First-principles data

- 3C-SiC in F$\bar{4}$3m, #216, Au-for-Si substitution: HSE06 distance between Au and its nearest neighbor C in the +2 charge state 2.08 Å, off-center displacement of Au (charge state +2) 0.02 Å, distance between Au and its nearest neighbor C in the +1 charge state 2.09 Å, off-center displacement of Au (charge state +1) 0.01 Å, distance between Au and its nearest neighbor C in the 0 charge state 2.12 Å, off-center displacement of Au (charge state 0) 0.01 Å